{"formula": "Sc4P3N", "sg": "Pm-3m", "xc": "PBEsol", "remark": "doubtful: the cell and its end members may not have kept one structure", "mixing energy relative to ScN and ScP in the Fm-3m structure [meV per atom]": 266.4}